Calculated properties

| crystal | case | functional | remark | initial-state O 1s binding-energy shift (relative to its element's mean in the defect-free film) [eV] | initial-state O 1s binding-energy shift (relative to the same atom without the defect) [eV] |
|---|---|---|---|---|---|
| InGaZnO4 in a low-density amorphous state at 4.75 g/cm³ | O atom (bonded to 1 In, 1 Ga and 2 Zn; 3.11 Å from the defect) at interstitial H (charge -1; as H on metal; nearest metals Zn at 1.6 Å, In at 2.1 Å, Zn at 2.1 Å, Ga at 3.0 Å and In at 3.2 Å) | DFT-r2SCAN | not checked against measurements; a learned potential made the glass; usually not the lowest form at this charge; without the cell's charged background, about 0.2 eV higher per unit of positive charge; with the core hole its sign may differ | -0.41 | 0.07 |